DFT results

Within PBE, Si7C [P-43m] is found to have a volume of 17.6 Å³ per atom. cubic K4CoNi3F12 [Im-3m, no. 229] was studied in r2SCAN, where its net moment equals 0.05 μB per atom. In3Al2P5 [R3m] (+0.8% uniaxial strain along [0001]) was studied in PBEsol, where its lattice constant a equals 4.032 Å, its lattice constant c equals 49.95 Å, its density equals 3.919 g/cm³, its mean distance to the nearest neighbour equals 2.448 Å, its shortest distance from Al to its first shell of neighbours equals 2.365 Å and its longest distance from Al to its first shell of neighbours equals 2.438 Å. In4GaAs5 [Imm2] was studied in PBEsol, where its energy of formation equals -0.21 eV per atom. Within PET-OMAD-S (machine-learned potential), rhombohedral AgLi5AlSn [R3m, no. 160] (uniaxial [0001] strain of -0.8%) is found to have a volume of 16.5 Å³ per atom. Within LDA, tetragonal Pb4CI4 [I4/mmm, no. 139] is found to have an energy of formation of -0.18 eV per atom. orthorhombic HfZrTaNb2N5 [Imm2, no. 44] (shear strain of +2.4% between the [001] and [100] directions) was studied in PET-OMat-S (machine-learned potential), where its energy relative to the unstrained cell equals 3.966 meV/atom and its shear stress equals 4.631 GPa. cubic Ti [Fm-3m, no. 225] was studied in PBE, where its bulk modulus equals 107 GPa. Experiment gives Ti (hcp, P63/mmc) a bulk modulus of 108 GPa.